{"formula": "IrSeSO8", "sg": "#8", "xc": "HLE16", "highest spin magnetic moment among all atomic sites [μB]": 0.603}
{"formula": "Zn5PbS5Se", "sg": "#156", "xc": "DFT (PBEsol)", "E_form [eV atom⁻¹]": -0.7}
{"formula": "ordered Rb0.5Na2.5As", "sg": "#71", "xc": "DFT (LDA)", "volume per atom [Å3/atom]": 30}
{"formula": "TaHfCr2C2N2", "sg": "#12", "xc": "DFT (r2SCAN)", "mean bond length between the Cr site and its 6 nearest neighbours [angstrom]": 2.149}